First-principles data

Formula & Symmetry & Method & Result \\
\hline
Y$_2$Cu$_2$Te & P$\bar{6}$m2 & TASK & density of states N(E) averaged over approximately E$_F$ ± 0.4 eV 0.535 states/eV per atom \\
Sc$_3$Fe$_8$Ga & Cm & DFT-HSE06 & density of states N(E) averaged over approximately E$_F$ ± 0.4 eV 0.450 states/eV per atom; near-E$_F$ spin polarization -33.94 %; maximum site-projected spin moment 2.925 μ_B \\